First-principles data

formula	symmetry	system	method	result	experiment
Ca1 Mg4 N4 Sr1	P21/m	-	HSE06	net magnetic moment μ 0.00 μB per atom	-
Ba1 Ce1 O6	Pm-3	-	r2SCAN	density 6.06 g cm⁻³; decomposition energy ΔEd (compound minus competing phases) 26 meV atom⁻¹; cohesive energy 5.04 eV atom⁻¹	-
Fe4 Ni5 S4	I4/m	-	r2SCAN	E_f -0.25 eV atom⁻¹	-
IrBe3	P63/mmc	(21-30) surface	r2SCAN	WF 4.55 eV	-
Cu1 Mo3 S8 V1	Pnma	-	r2SCAN	bulk modulus K 69 GPa	-
Ba17 Hf18 N36	P4mm	H(i) defect	r2SCAN	single-atom hydrogen binding energy in the host 2.00 eV; excess volume of the cell with one added H atom over the pristine cell -1.2 Å3	-
Al4 Cu3 O12 Tl1	Im-3	-	r2SCAN	density 6.39 g cm⁻³; decomposition energy ΔEd (compound minus competing phases) 43 meV atom⁻¹; cohesive energy 5.06 eV atom⁻¹	-
Cd9 Ge1 In14 S32	C2/m	-	r2SCAN	G-modulus 24 GPa; modulus of elasticity 65 GPa	-
NiMoO4 (nickel molybdate)	Cmcm	-	r2SCAN+U+rVV10	E_f -1.71 eV atom⁻¹	NiMoO4 (C2/m): formation enthalpy = -251.3 kcal/mol (298 K)
Ba3 Hf2 Nb1 O12 Ta1	R3m	ion: Cu, by: interstitial, directions: 1	a learned potential (on structures that it relaxed and DFT didn't)	lowest barrier to long-range interstitial Cu migration from a machine-learned interatomic potential 3.77 eV	-
Lu3 Pt3 Ti2	P63/mcm	-	r2SCAN	net magnetic moment μ 0.33 μB per atom	-
Ag4PbMg13In2Te20	I-4	-	r2SCANh	calculated band gap including spin-orbit coupling 0.85 eV; density 4.59 g cm⁻³; decomposition energy ΔEd (compound minus competing phases) 31 meV atom⁻¹	-